Computed values

We ran HSE06 on the Ba1 Cr1 Cu1 Te3 (010) surface (space group P21/m) (6.3 Å film) and found that its magnetic moment is 0.50 μB per atom.
We ran mTASK on Bi substituting for Se (site 3 of 7) in Zr2Pt2SSe7 (space group P3m1) (1 in 21) and found that its density of states within about 0.4 eV of the Fermi level is 0.182 states/eV per atom.
We ran MACE-MPA-0 (machine-learned potential) on Ag2Ga2SeTe3 (space group C2) and found that its shear modulus (Hill average) is 14.67 GPa, its Young's modulus (Hill average) is 39.07 GPa, its Poisson's ratio (Hill average) is 0.331, its longitudinal speed of sound in a polycrystal is 3.219 km/s, its transverse speed of sound in a polycrystal is 1.617 km/s and its elastic Debye temperature is 173.3 K.
We ran HSE06 on Li substituting for Ag in Ca4Ag2ZnGa (space group R-3m) (1 in 8) and found that its density of states within about 0.4 eV of the Fermi level is 0.519 states/eV per atom.
We ran HSE06 on a substitutional Co impurity at the Sn site in romarchite (SnO) (1 in 16) (remark: doubtful: it includes the strain energy of another functional's geometry) and found that its substitution energy is -0.05 eV.
When the Ca1 Cu2 O3 (100) surface (space group Pmmn) (8.1 Å film) is calculated with HSE06, the calculated smallest direct gap is 0.929 eV.
When a substitutional Mg impurity at the Ag site in Ag1 La4 Pt3 (space group Pmm2) (1 in 4) is calculated with r²SCAN, the substitution energy is 0.78 eV.
When La1 P2 Rh2 (space group I4/mmm) is calculated with PET-OMAD-S (machine-learned potential), the lowest optical phonon at the zone centre (negative if imaginary) is 82.81 cm⁻¹.
We ran BLYP on a substitutional Cr impurity at the Mg site in B8 MgTe (1 in 24) and found that its net spin moment of the cell is 4 μB and its largest spin moment on one atom is 3.937 μB.
When the (010) surface of Ca2FeMoO6 (space group P21/c) (8.3 Å film) is calculated with r²SCAN (remark: doubtful), the magnetic moment is 0.40 μB per atom.
When As1 Ba2 Ge2 P3 (space group C2) is calculated with PBEsol (remark: doubtful: the gap is so narrow that the bands may be inverted), the electron effective mass is 0.32 electron masses.
We ran PET-OMat-S (machine-learned potential) on Al4 Fe15 Ga1 (space group P4/mmm) and found that its formation energy is -0.18 eV per atom.
When TiCr2MnO8 (space group Cm) is calculated with r²SCAN+rVV10, the magnetic moment is 0.58 μB per atom.
We ran MACE-MPA-0 (machine-learned potential) on the B2 Cr1 (11-20) surface (space group R-3m) (4.3 Å film) and found that its surface energy is 2.95 J/m².
We ran PBEsol on Cu1 Ge1 P2 (space group I-42d) and found that its density of states within about 0.2 eV of the Fermi level is 0.483 states/eV per atom, its shear modulus (Hill average) is 19.29 GPa, its Young's modulus (Hill average) is 54.16 GPa, its elastic constant C11 is 103.7 GPa, its elastic constant C12 is 96.45 GPa and its elastic constant C13 is 79.49 GPa.
When Ta3 W1 (space group P4/mmm) is calculated with r²SCAN, the density is 17.34 g/cm³, the mean distance to the nearest neighbour is 2.827 Å, the mean distance from W to its 8 nearest neighbours is 2.827 Å and the mean distance from Ta to its 8 nearest neighbours is 2.827 Å.
We ran r²SCAN on a neutral Al antisite on the P site (site 2 of 2) in Al3 N1 P2 (space group P63mc) (48-atom cell, from the pure elements) (remark: doubtful) and found that its formation energy is 4.00 eV.
We ran HSE06 on the (100) surface of AgAl (space group P4/nmm) (8.6 Å film) and found that its work function is 3.93 eV.
We ran HSE06 on Be1 O2 (space group Pa-3) and found that its volume is 6.5 Å³ per atom.
When Ca2 Ir3 Nb4 Pt1 (space group Amm2) is calculated with HSE06, the calculated band gap is 0.00 eV.
We ran r²SCAN on the (10-10) surface of Ti2Al (space group P63/mmc) (7.8 Å film) and found that its work function is 3.98 eV.
We ran MACE-MPA-0 (machine-learned potential) on Fe1 Ni6 Pd2 (space group C2/m) and found that its shear modulus (Hill average) is 83.77 GPa, its Young's modulus (Hill average) is 219.5 GPa, its Poisson's ratio (Hill average) is 0.310, its longitudinal speed of sound in a polycrystal is 5.679 km/s, its transverse speed of sound in a polycrystal is 2.980 km/s and its elastic Debye temperature is 431.7 K.
When the Co1 Si3 Zr1 (100) surface (space group Cmmm) (7.6 Å film) is calculated with PBEsol, the work function is 4.57 eV.
We ran r²SCAN on a neutral Cd vacancy (site 3 of 3) in Cd3 S4 Se3 Zn4 (space group R3m) (42-atom cell) (remark: doubtful: the moment doesn't fit the electron count, so bands are partly filled on this k-mesh) and found that its net spin moment of the cell is 0.750 μB and its largest spin moment on one atom is 0.127 μB.